Simulation summary

* cubic yttria [Ia-3, cubic], Al-on-Y substitution neighboring a Hf-on-Y substitution, charge 0, spin 1/2, on the Y site with 6 O at a mean 2.28 Å and the Y site with 6 O at a mean 2.28 Å, about C1 symmetry, nucleus: Y with 6 O at 2.26 to 2.35 Å, 3.8 Å from the atom with the most spin: HSE06 (remark: hardly checked against measurements for such a metal; the orbital term is left out, and may be large; the isotropic part lacks core polarization) isotropic part of the ⁸⁹Y hyperfine tensor -20.9 MHz, anisotropic ⁸⁹Y hyperfine parameter b (A∥ = a + 2b) -2.59 MHz